Simulation summary

Formula, Space group, Case, Functional, Theoretical minimum direct band gap [eV]
InGaSe2, R3m, "sheet, 1 layer", DFT (PBE), 1.651
ordered Hf₀.₅Zr₀.₅O₂(001), P2₁/c, thickness t = 5.4 Å, HSE03, 4.813